Simulation summary

Task: estimate the PBE result for Os [P63/mmc] (+1% uniaxial strain along [11-20]).
Answer: density of electronic states g(E) within roughly 0.2 eV on either side of the Fermi level 0.577 states/eV per atom and mean Fermi speed 7.925 10⁵ m/s

Task: estimate the PBE result for Er2Fe12P7 [P-6] (remark: 4f levels left out).
Answer: computed band gap on the k-point mesh, which may exceed the true gap (0 if below 0.1 eV) 0.00 eV

Task: estimate the SevenNet-0+D3(BJ) (machine-learned potential) result for rhombohedral Ga2SeS [No. 160].
Answer: ΔHf -0.64 eV per atom

Q: What does PET-OMat-S (machine-learned potential) give for Cd5Hg3S4Se4 [R3m]?
A: The Voigt–Reuss–Hill shear modulus is 15.89 GPa, the aggregate Young's modulus Y (VRH) is 42.81 GPa, the single-crystal elastic constant C11 is 72.86 GPa, the single-crystal elastic constant C12 is 35.24 GPa, the single-crystal elastic constant C13 is 31.60 GPa and the single-crystal elastic constant C33 is 78.30 GPa.

Q: What does PBEsol give for orthorhombic magnesium zirconium oxide Mg2ZrO4 [No. 74] (uniaxial strain ∥ [010]: +3%, transverse dimensions constant)?
A: The strain-induced change in total energy is 9.460 meV atom⁻¹ and the uniaxial stress σ (positive in tension) is 8.751 GPa.

Q: What does PBE+D4 give for trigonal gallium aluminum arsenide Ga2AlAs3 [No. 156] (biaxial ε∥ = -2.4%, (10-10) plane)?
A: The strain-induced change in total energy is 12.44 meV atom⁻¹ and the ⟨σ∥⟩ (tension positive) is -3.735 GPa.

Task: estimate the PBEsol result for a two-dimensional (2D) nanosheet of V2S3Se (in-plane εxx = εyy = +1%) (remark: doubtful).
Answer: electron work function 5.72 eV

Q: What does PBE give for LiNbO2 [P63/mmc]?
A: The mh* (harmonic average over directions) is 0.687 m_0.